{"compound": "ZnO (P63mc) with Ca on 2.78% of the Zn sites (1.2×10²¹ cm⁻³)", "system": "periodic array of neutral dopants, at the undoped r2SCAN lattice, no spin-orbit coupling", "method": "TASK on r2SCAN geometries", "remark": "the same calculation in HSE06 missed its lab check", "calculated Δ(E_C − E_V) on doping for the host-like band edges [eV]": 0.092}
{"compound": "GaN (P63mc) with Zn on 1.39% of the Ga sites (6.1×10²⁰ cm⁻³)", "system": "periodic array of neutral dopants, at the undoped r2SCAN lattice, no spin-orbit coupling", "method": "r2SCAN meta-GGA", "remark": "the same calculation in HSE06 missed its lab check", "calculated Δ(E_C − E_V) on doping for the host-like band edges [eV]": -0.061}
{"compound": "Br-doped 2H-WS2 (P63/mmc) with 1.56% of S sites substituted (5.7×10²⁰ cm⁻³)", "system": "ordered uncharged dopants in a bulk layered crystal, r2SCAN+rVV10-optimized lattice of the undoped material, spin-orbit effects ignored", "method": "r2SCAN on r2SCAN+rVV10 geometries", "remark": "the same calculation in HSE06 missed its lab check", "calculated Δ(E_C − E_V) on doping for the host-like band edges [eV]": -0.073}
{"compound": "In2O3:La (Ia-3, [La] = 9.5×10²⁰ cm⁻³, 3.12% of In sites)", "system": "uncharged dopants in a regular array, each next to 6 oxygen atoms, r2SCAN lattice as before doping, point symmetry 2 at the dopant, SOC ignored", "method": "HSE06 on r2SCAN geometries", "remark": "this method missed its lab check; another form is close in energy, and other methods may prefer it", "calculated Δ(E_C − E_V) on doping for the host-like band edges [eV]": 0.134}